First-principles data

Task: estimate the Meep, on r2SCAN result for MgHf₃N (Pm3̄m, No. 221).
Answer: WGP ER (λ = 365 nm) 29.1 dB and WGP transmittance at 365 nm 66 %